SiH on Ir(111) was studied in optB88-vdW//rev-vdW-DF2 (remark: the same calculation in rev-vdW-DF2 missed its lab check), where its formation energy with SiH4(g) and H2(g) as reference states equals -1.98 eV.
Within LAK on r2SCAN geometries, an O atom (neighbours Ga at 1.86 Å (which has 4 O), Ga at 1.96 Å (5 O), Zn at 2.09 Å (4 O), In at 2.61 Å (5 O); 3.42 Å from the defect) at an O vacancy holding two H (charge +1; as H2; the missing O was bonded to 2 In and 1 Ga; nearest metals In at 2.1 Å, Ga at 2.3 Å, In at 3.0 Å, Ga at 3.7 Å and Ga at 3.8 Å) in amorphous InGaZnO4 (remark: not checked against measurements; a learned potential made the glass; it may ionize in a larger cell; this form is never the stable one in HSE06) is found to have a ¹⁷O isotropic hyperfine coupling constant of -73.4 MHz, a smallest-magnitude principal component of the oxygen-17 hyperfine interaction of -67.2 MHz, an intermediate-magnitude principal value of the ¹⁷O hyperfine tensor of -67.4 MHz and an oxygen-17 principal hyperfine parameter A of largest magnitude of -85.7 MHz.
Within HSE06-D3(BJ)//r2SCAN+rVV10, an inhibitor layer of butylphosphonic acid (bound by BuPO3H2 + OH* → PC4H10O3* + H2O) on OH-covered Cu2O(100) (5.6 bridging OH per nm²), a model for native Cu oxide (supercell area of 1.43 nm²) (remark: r2SCAN+rVV10 missed its lab check on layers' densities and losses) is found to have a saturation coverage, until sites run out or further molecules gain over 1.0 eV less than the first of 5.6 molecules per nm².
single Ru adatom on a free-standing h-BN monolayer containing a divacancy was studied in HSE06+rVV10 on r2SCAN+rVV10 geometries (remark: the same calculation in r2SCAN+rVV10 missed its lab check; the saddle is unconfirmed), where its relative energy of the permeation transition state (reference: isolated atom) equals -7.19 eV and its ΔETS for passing through the sheet (ref. adatom on pristine sheet) equals -6.39 eV.
Within ωB97X-D3(BJ), gaseous InMe2(OtBu)⁻ (doublet, anion of: (tert-butoxo)dimethylindium) is found to have a q_Hirshfeld(In) of 0.20 e, a least positive Hirshfeld group charge among the methyl ligands of -0.34 e, a most positive net charge on a single CH3 ligand from Hirshfeld population analysis of -0.33 e, a Hirshfeld charge q(OtBu) of -0.53 e, a Hirshfeld spin population ρ_spin(In) of 0.70 and a Hirshfeld spin population on each methyl ligand of 0.11.
Within CCSD(T)//ωB97X-D3(BJ), ion-pair production in the gas phase (e + TaFCl3 → TaCl3⁺ + F⁻ + e) (remark: not checked against measurements) is found to have an Eth (thermochemical, 0 K) of 10.05 eV.
Within optB88-vdW//rev-vdW-DF2, the surface reaction Al(C2H5)2F_ads → Al(C2H5)F_ads + C2H5_ads at the Al/Ni-terminated (110) surface of NiAl (remark: the same calculation in rev-vdW-DF2 missed its lab check) is found to have a transition-state energy relative to the adsorbed reactant of 0.28 eV and an apparent activation energy relative to the gas-phase reactant of -1.30 eV.
the CH2CHC(O)CHC* + O* → CHCHC(O)CHC* + OH* step on the (0001) surface of Ru was studied in harmonic transition-state theory on r2SCAN+rVV10//rev-vdW-DF2 (remark: the same calculation in rev-vdW-DF2 missed its lab check on barriers), where its log10 of the forward rate constant in s⁻¹ at 200 °C, per site at unit coverages equals -5.1, its log10 of the forward rate constant in s⁻¹ at 300 °C, per site at unit coverages equals -1.9, its log10 of the forward rate constant in s⁻¹ at 400 °C, per site at unit coverages equals 0.3 and its log10 of the reverse reaction rate per site in s⁻¹ at unit coverages and 300 °C equals 2.1.